H-covered Si(001)-2×1, reaction GaCH3(g) + H* → GaH(CH3)* (insertion in a surface bond) at a surface Si atom, 2.36 nm² cell; HSE06-D3(BJ)//r2SCAN+rVV10 (remark: not checked against measurements); reactant adsorption energy (negative if bound): -0.81 eV; reaction energy relative to the separated reactants: -1.35 eV
phi-AgIn2 (I4/mcm); RPBE + Boltzmann transport (remark: the same calculation in r2SCAN missed its lab check); electron mean free path λ along a at 295 K, from the ρλ product and the phonon-limited resistivity: 6.57 nm; c-axis electron mean free path at 295 K, ρλ/ρ_ph: 6.14 nm; current-weighted electron mean free path along the a axis at 295 K: 7.15 nm; current-weighted average electronic mean free path in the c direction at 295 K: 6.95 nm
Zr–F bond in gas-phase ZrF; r2SCAN-D4//ωB97X-D3(BJ) (remark: not checked against measurements; a ground state's spin is unsure; an atom's spin-orbit lowering may be too small); 0 K bond dissociation energy: 6.49 eV
Mo(C6H6)2 adsorbed on β-Si3N4(0001) carrying 6.0 F atoms and 6.0 NH groups per square nanometre, coverage 0.67 per nm², intact; rev-vdW-DF2//r2SCAN+rVV10 (remark: not checked against measurements); ΔE_ads (negative means binding): -0.43 eV
reactant complex of the gas-phase reaction Al(CH3CH(CH3)O)(CH3)2 + Si(CH3)(OSiH3)3 → Al(CH3)3 + Si(OSiH3)3(OCH(CH3)2), singlet; second reactant: a molecular model of a methyl; surface modeled: a low-k organosilicate; ωB97X-D3(BJ); ΔS(298 K, 1 bar) relative to separated reactants: -237.7 J/(mol K); additional inter-reactant Al–O bond distance: 1.88 angstrom; Mayer bond order of the additional Al–O bond between the two reactants: 0.58; Hirshfeld charge of the first reactant fragment: 0.06 e
amorphous HfO2 with 6.7 OH per nm², then modified (OH replaced by F: 0.8 per nm²), recoil ejection of HfF from the surface, kick along the outward normal to the group HfF as a whole, which has 6 Hf-O bonds to the surface and whose Hf lies 1.67 Å below the highest atom, 1.19 nm² cell at 0 K; r2SCAN (remark: a learned potential made the glass); mean length of its Hf-O bonds to the surface (before the kick): 2.17 Å; Hf-F bond length within the group (before the kick): 1.97 Å; net Bader (AIM) charge on the group in the pre-recoil state: 1.93 e; Bader effective charge of the struck hafnium atom before momentum transfer: 2.67 e; mean Bader charge ⟨q_O⟩ of its bonding partners before the recoil: -1.32 e
wurtzite-type ZnO with calcium substituted on 8.33% of the cation sites, (0001) film at +3% biaxial strain, one quasi-random Zn44Ca4O48 cell; r2SCAN (remark: not checked against measurements); lattice constant a: 3.380 angstrom; cell parameter c: 5.028 angstrom
trisilylamine adsorbed on bare cubic TaN(100), distorted, coverage 0.65 per nm², reacted: split into SiH2 (on N and Ta), 3 × H (on Ta) and Si2NH4 (on N and Ta), 3 Si-H and 1 Si-N bonds opened; vdW-DF2 (remark: the same calculation in r2SCAN+rVV10 missed its lab check; the thin slab distorts; the surface is metastable, as it has a lower form; other products may be lower); adsorption energy with surface reaction, referenced to the gas-phase molecule (exothermic negative): -2.68 eV